First-principles data

formula, space group, system, functional, remark, result, measured
Ca3NiSn3, #12, -, r²SCAN, -, shear elastic modulus 30 GPa; elastic modulus (E) 76 GPa, -
calcite-type InBO3, -, Cu_i, "r2SCAN, against HSE06's band edges", -, donor depth below E_c 1.27 eV; energy separation between the deepest defect level and the nearest band edge 1.38 eV, -
Ba3Sr3Sb2N2, R-3m, -, r²SCAN, -, computed electronic band gap 0.38 eV, -
Li4MgSi, #164, -, r²SCAN, -, area-weighted mean surface energy from the Wulff construction 0.62 J m⁻²; area fraction of the dominant facet family in the Wulff shape 33 %; Wulff shape flatness 1; crystal elongation from the Wulff construction 1.01; equilibrium morphology sphericity 0.94; nanoparticle formation energy (size 5 nm) -0.104 eV per atom, -
La4ThBi5, I4/m, -, r2SCAN+rVV10, -, crystal elongation from the Wulff construction 1; Wulff shape flatness 1.01; area-weighted mean surface energy from the Wulff construction 0.677 J m⁻²; nanoparticle formation energy (size 5 nm) -0.990 eV per atom; equilibrium morphology sphericity 0.81, -
Mn2Si, I4/mmm, -, r²SCAN, -, density 6.38 g/cm3; E_hull (compound itself excluded from the hull) 141 meV per atom; atomisation energy per atom 3.91 eV per atom; total density of states (TDOS) at E_F 0.30 per eV per atom, Mn2Si (phase not stated): density = 6.2 g/cm³ (288 K)
beta-TaON, P21/c, -, G0W0 with the Wannier-Mott model (from r2SCAN), with the binding by the Wannier-Mott model, lowest G₀W₀-BSE excitation energy at Q = 0 3.14 eV, -
Pr2IrSi2, C2/m, -, r²SCAN, 4f levels left out, computed electronic band gap 0.00 eV, -
C2H4O2SeS, #7, -, r2SCAN+rVV10, -, magnetic moment per atom 0.00 μB per atom, -
Hg2SiO4, #62, -, "HSE06 with spin-orbit coupling where it matters, at 300 K", -, density of states effective mass for electrons m_de with the HSE06 hybrid functional 0.30 m₀, -
Zr2Rh5ZnB2, #127, -, r²SCAN, -, ΔE_f -0.83 eV per atom, -
Ca3NBr3(001), #11, -, r²SCAN, -, surface formation energy 0.11 J m⁻², -
La12Ga20O47S(11-1), #1, -, r²SCAN, -, surface formation energy 1.15 J m⁻², -
Hf2InN, #194, -, HSE06, -, ΔE_f -1.08 eV per atom, -
Nb3MoRu, #63, -, r²SCAN, -, magnetic moment per atom 0.00 μB per atom, -
Hf2ZnSb3, #115, -, r²SCAN, -, volume 22.1 Å³ per atom, -
Na2Ti6O13, #12, -, "the study of doping limits (r2SCAN, against HSE06's band edges)", -, n-type doping limit (E_CBM − E_F) 0.27 eV; p-type pinning level E_pin − E_VBM 2.11 eV; minimum of the electron and hole doping limits 0.27 eV, -
Zn3BeS4, #160, Ag_Zn, "the study of a defect (r2SCAN, against HSE06's band edges, with one trapped carrier's self-interaction removed)", -, mid-gap defect formation energy in the most favourable chemical-potential limit 0.10 eV, -
Hg4MnTe4S, #82, -, HSE06, -, computed smallest direct gap 0.71 eV, -
Hg27NS26, F-43m, (311) surface, r²SCAN, -, surface formation energy 0.35 J m⁻², -
MoSeS, #164, -, r2SCAN+D4, -, shear elastic modulus 28 GPa; elastic modulus (E) 70 GPa, -
K2SiTe5, I4/mcm, -, r²SCAN, -, magnetic moment per atom 0.00 μB per atom, -
BiAsO4, #14, -, r²SCAN, -, density 7.14 g/cm3; E_hull (compound itself excluded from the hull) -135 meV per atom; atomisation energy per atom 4.14 eV per atom, "density = 7.14 g/cm³ (monoclinic, 298 K)"
Fe5Si3O12, #9, -, HSE06, -, computed electronic band gap 2.10 eV, -
Li3Nd3Mo2O12(100), #230, -, r²SCAN, -, surface formation energy 1.24 J m⁻², -
Hf2Fe3Ir, #194, -, r²SCAN, -, ΔE_f -0.44 eV per atom, -
Zr6C5, #12, -, PBEsol, -, volume 13.9 Å³ per atom, -
GaGeTe, #166, -, G0W0 with spin-orbit coupling, -, computed electronic band gap 1.03 eV, -
ScMg2Ni(010), #63, slab: large, "BEEF-vdW, on RPBE's structures", -, E_ads(H) from BEEF-vdW -0.68 eV; E_ads(S) from BEEF-vdW -3.27 eV; ΔE_H* − ΔE_S* from BEEF-vdW 2.59 eV, -
Mg5Rh3, #139, -, r2SCAN+rVV10, -, computed electronic band gap 0.00 eV, -
In2SbTe, I41/amd, -, r2SCAN+rVV10, -, ΔE_f -0.26 eV per atom, -
MnSiO3(010), #15, -, r²SCAN, -, surface formation energy 0.88 J m⁻², -